Calculated properties

Task: estimate the LC-ωPBE-D3(BJ)/SMD//B3LYP-D4 result for Ga–O bond cleavage in Ga(OH)2(H2O)-OGa(OH)2(H2O) (a cluster model of Ga2O3) by Cl⁻ in aqueous solution (1 M etchant, 3 more waters treated explicitly, bond from the metal to the incoming group forms first) (remark: this method missed its lab check; includes the metal's uptake of water; the metal may hold too few waters; forms with a further bridge, which can be much lower, were left out).
Answer: complexation free energy at 25 °C (reactant complex minus separated reactants) -6.5 kJ mol⁻¹, Gibbs free energy of the first transition state (Ga-Cl bond formation and H transfer) relative to the separated reactants at 25 °C 6.5 kJ mol⁻¹, Gibbs energy with respect to the infinitely separated reactants of the intermediate with the bond intact and a new group other than water coordinated to the metal at 25 °C -10.3 kJ mol⁻¹, ΔG(isolated reactants → transition state 2) for cleavage of the Ga–O bond at 25 °C 18.9 kJ mol⁻¹ and ΔG(separated reactants → product complex) at 25 °C 6.1 kJ mol⁻¹

Q: What does HSE06 on r²SCAN geometries give for an O atom (bonded to 1 In and 2 Ga; 3.31 Å from the defect) at interstitial H (charge -1; as a hydroxyl; nearest metals Ga at 2.3 Å, Ga at 2.6 Å, In at 2.9 Å, Ga at 2.9 Å and Zn at 3.0 Å) in melt-quenched amorphous InGaZnO4 (quench rate 270 K/ps) (remark: such values missed their lab check; a learned potential made the glass; metals trap two of the electrons, and in HSE06 such forms are almost never as stable as charge +1; includes a lasting rearrangement of the glass)?
A: The NQCC C_Q for ¹⁷O is 5.90 MHz.

Task: estimate the optB88-vdW//rev-vdW-DF2 result for atomic H adsorbed on Ni-terminated δ-Ni2Si(100) (axes b < a < c) precovered with 1.9 (EtCp) per nm² (lateral cell area: 1.57 nm²) (remark: the same calculation in rev-vdW-DF2 missed its lab check on clean surfaces; the clean surface's cell may differ in width).
Answer: change in adsorption energy relative to the clean surface (positive = weaker binding) 0.00 eV

Task: estimate the r²SCAN ΔSCF on r²SCAN+rVV10 geometries result for a C atom (in C2H6Al; bonded to 3 H and Al; one of 2 alike) of reacted AlMe3 (split into C2H6Al (on O) and CH3 (on Al)) on Al2O3 (amorphous, 7.2 surface OH per nm²) (coverage 0.90 × 10¹⁴ cm⁻²) (remark: its lab check passed, but had no case like this; one small patch, and a learned potential made the glass; the surface is metastable, as it has a lower form; other products may be lower).
Answer: binding energy E_b of the carbon 1s level with respect to the vacuum level of the surface without adsorbates (calibrated to one measured line) 288.02 eV

Task: estimate the DFT (r2SCAN) result for AlN in the flat-layer P6_3/mmc-type hexagonal structure (planarity imposed), with Zn on 25% and Si on 25% of cation sites (fully relaxed, single Al24Zn12Si12N48 SQS) (remark: not checked against measurements).
Answer: ΔE vs. wurtzite (B4) 402.4 meV per formula unit

Q: What does ωB97M-V/C-PCM//B3LYP-D4 give for the Si-C bond-breaking step in wet etching of low-k OSG (modeled by the SiF3-CH3 cluster) by aqueous F⁻ (1 M etchant, 4 more waters treated explicitly, associative channel) (remark: this method missed its lab check)?
A: The maximum Gibbs energy rise from the reactants or any minimum to a later transition state at 25 °C is 121.4 kJ mol⁻¹ and the log10 of the pseudo-first-order Eyring rate constant per bond in s⁻¹ at 25 °C and 1 mol/L etchant is -8.5.

Q: What does rev-vdW-DF2 give for the band of the antisymmetric Hf-O stretch of O bonded to three Hf (mixed with the Hf-F stretch of F bonded to Hf; skeletal bend at Hf bonded to F and five O; one mode per cell) on a-HfO2 with an areal F density of 6.7 atoms nm⁻² (A_cell = 1.2 nm²) (remark: one small patch, and a learned potential made the glass)?
A: The average length of the stretching bonds is 1.970 Å.

Task: estimate the ωB97M-V//r²SCAN+rVV10 result for the etch step (*O)3SiF + H2O(g) → (*O)2SiF(OH) + *OH (H2O breaking the Si-O back bond) on amorphous SiO2 with a surface OH concentration of 4.1 × 10¹⁴ cm⁻² (reactant-state bonds at one Si centre: r(Si–F) = 1.59 Å, r(Si–O) = 1.60/1.63/1.63 Å, cell area = 1.45 nm²) (remark: r2SCAN+rVV10 missed its lab check on barriers; one patch of a glass that a learned potential made; one site of one small amorphous model; the reference surface relaxed to a lower form; the surface is metastable, as it has a lower form).
Answer: activation energy E_a, referenced to the adsorbed state 1.51 eV, transition-state energy vs. reactants at infinite separation 0.79 eV and energy barrier for the back reaction 1.95 eV

Q: What does harmonic transition-state theory on RPBE//rev-vdW-DF2 give for the reaction C2H2* → CHC* + H* on Mo(321)?
A: The log10 of the rate constant of the forward reaction in s⁻¹ at 200 °C is 5.4, the log10 of the rate constant of the forward reaction in s⁻¹ at 300 °C is 6.8, the log10 of the rate constant of the forward reaction in s⁻¹ at 400 °C is 7.9, the log10 k_b (s⁻¹ per site, unit coverages) at 300 °C is 4.0 and the common logarithm of the reaction probability per molecule striking the surface from the gas at 300 °C is 0.0.

Q: What does rev-vdW-DF2 give for substitutional W at the Si site 4.2 Å below the Si-terminated (011) surface of MnP-type RhSi (c > a > b cell setting) (remark: a whole plane shifted sideways, so it may depend on the slab's size)?
A: The h_W above the clean-surface top atomic plane is -4.21 Å, the off-site displacement of W is 0.46 Å, the d_min(W–Rh) is 2.41 Å, the d_min(W–Si) is 2.78 Å, the Bader charge of the tungsten atom is 1.04 e and the maximum atomic displacement d_max in the host is 0.53 Å.

Q: What does optB88-vdW//rev-vdW-DF2 give for the reaction Ru(CH2CHCHCH2)(PhEt)* → Ru(CH2CHCHCH2)* + PhEt* on Ru(0001) precovered with 7.5 NH per nm² (1.59 nm² cell, PhEt: ethylbenzene) (remark: the same calculation in rev-vdW-DF2 missed its lab check on clean surfaces' barriers; the saddle is mainly another motion than the bond's breaking)?
A: The activation energy from the adsorbed reactant is 0.40 eV, the transition-state energy referenced to the vapor-phase reactant is -0.64 eV and the transition-state destabilization relative to the clean surface, both energies referenced to the gas (positive = less stable) is 2.50 eV.

Q: What does PBE0-D3(BJ)//ωB97X-D3(BJ) give for the dissociative (e,2e) reaction of gas-phase CHClBr2 leading to neutral CHBr2 and the Cl⁺ ion?
A: The thermochemical threshold at 0 K is 16.09 eV.

Task: estimate the r²SCAN+rVV10 result for HCOOH adsorbed on the clean Si-Co-Si-terminated CoSi2(111) surface (not dissociated, surface concentration 0.91E14 cm-2) (remark: not checked against measurements; at best metastable, as a reacted form is lower in r2SCAN+rVV10).
Answer: adsorption energy (negative if bound) -0.87 eV

Q: What does DFT (r2SCAN) give for a free-standing 0.74 nm thick (111) film of NiAl in Pm-3m (9 atomic layers, both faces Al-terminated, with 7.1 F atoms/nm² adsorbed in an ordered layer on the top face, 300 K, current along [10-1]) (remark: not checked against measurements)?
A: The ballistic conductance normalised to width is 8.40 G₀/nm, the G_ballistic/A is 0.875 ×10¹⁵ S/m², the per-area ballistic conductance ratio (G/A)/(G/A)_bulk is 0.851, the conductivity relative to bulk at the same constant relaxation time is 0.791 and the ballistic conductance relative to the clean film along the same crystal direction is 0.911.

Task: estimate the PBE0-D3(BJ) result for gaseous Zr(NMe2)2 (remark: a ground state's spin is unsure).
Answer: relative energy of the triplet state (singlet = 0) -0.5 kJ mol⁻¹

Task: estimate the LAK + a Boltzmann-Landauer line model result for a polycrystalline C11b MoSi2 interconnect line with a 1 nm nonconducting liner (trench twice as deep as wide, 295 K, diffuse walls, grain length three times the conductor's width) (remark: not checked against measurements; some of the line model's inputs missed their lab checks; the grain boundaries' resistance may depend on the cell; the grain boundaries' resistance may not be converged).
Answer: normalized line resistance R/L for a 12 nm trench width 8520 Ω/μm

Q: What does a collision-limit estimate on ωB97M-V//PBE0-D3(BJ) give for the gas-phase reaction Zr(NMe2)3(OtBu) → Zr(NMe2)3 + OtBu (remark: not checked against measurements)?
A: The upper limit of log10 k∞ (k∞ in s⁻¹) at 200 °C is -35.5, the upper limit of log10 k∞ (k∞ in s⁻¹) at 300 °C is -25.8 and the upper limit of log10 k∞ (k∞ in s⁻¹) at 400 °C is -19.1.

Task: estimate the r²SCAN on r²SCAN+rVV10 geometries result for a surface N atom (bonded to H and Si, and to Hf of the adsorbate; accepting an H bond from N, donating an H bond to N; 0.1 Å above the adsorbate-free surface's top heavy atom) beside the adsorbed product of the step N-H* + Hf(MeCp)2Me(OMe) → N-Hf(MeCp)2(OMe)* + CH4 on β-Si3N4(0001) with 6.0 NH2 and 6.0 NH per nm² (coverage 0.67 per nm²) (remark: the product may have lower forms).
Answer: Bader atomic charge q(N) in the electronic ground state -1.80 e and Bader charge on N in the core-hole state, including the charge of the hole -1.49 e

Q: What does HSE06 on r²SCAN geometries give for an In atom (neighbours O at 2.09, 2.16, 2.18, 2.24 and 2.34 Å; H at 2.20 Å; nearest metal Zn at 2.91 Å; 2.09 Å from the defect) at an O vacancy holding one H (charge 0; as H on metal; the missing O was bonded to 1 In, 1 Ga and 2 Zn; nearest metals Zn at 1.9 Å, Ga at 2.0 Å, In at 2.1 Å, Zn at 2.3 Å and Zn at 3.4 Å) in amorphous In-Ga-Zn-O (In:Ga:Zn = 1:1:2) (remark: a learned potential made the glass; it may ionize in a larger cell; this form is never the stable one in HSE06)?
A: The spin-up minus spin-down s-electron count in the atomic PAW sphere is 0.003 electrons, the p-electron spin moment of the atom within its PAW sphere is 0.002 electrons and the atomic d spin population ρ_d within the PAW radius is 0.001 electrons.

Q: What does one-shot HSE06 on r²SCAN+rVV10 orbitals and geometries give for a free-standing (-111) slab of monoclinic (P21/c) ZrO2 with 6 cation layers (Zr-site La doping at mid-thickness, 2 La and 1 vacant O site per 44 Å² of film, uncapped) (remark: not checked against measurements)?
A: The energy to incorporate lanthanum from hexagonal La2O3 while expelling monoclinic ZrO2 is 0.909 eV per La.

Q: What does detailed balance with unit sticking on optB88-vdW//rev-vdW-DF2 give for Si-terminated TiSi(210) (lattice constants b < c < a) with adsorbed TiCl3 (remark: the same calculation in rev-vdW-DF2 missed its lab check on binding energies)?
A: The lg(k_des/s⁻¹) at T = 200 °C is -14.8, the lg(k_des/s⁻¹) at T = 300 °C is -9.1 and the lg(k_des/s⁻¹) at T = 400 °C is -5.1.

Task: estimate the CCSD(T)//ωB97X-D3(BJ) result for the dipolar dissociation (DD) channel e⁻ + NbI4 → I⁻ + [NbI3]⁺ + e⁻ (gas phase) (remark: not checked against measurements).
Answer: thermochemical threshold at 0 K 7.17 eV

Task: estimate the r²SCAN+rVV10//rev-vdW-DF2 result for the reaction AlCpI2* → AlCpI* + I* on Al/Sc-terminated Al3Sc(111) (remark: the same calculation in rev-vdW-DF2 missed its lab check).
Answer: activation energy from the adsorbed reactant 0.11 eV and transition-state energy referenced to the vapor-phase reactant -2.27 eV

Task: estimate the DFT (PBEsol) result for Ta4 adsorbed on single-layer 1T-HfS2 (adsorbed without reacting with the surface) (remark: the same calculation in r2SCAN+rVV10 missed its lab check; rests on an intact structure that is metastable against reacting with the surface; the flat form isn't level).
Answer: energy of the heaped or upright form less the flat-lying form -0.29 eV